Computed values

tetragonal barium tantalum ruthenium arsenide BaTaRuAs2 [I-4m2], Sb on the As site (Sb_{As}), 1 in 10 by DFT-HSE06 => energy of substitution 0.98 eV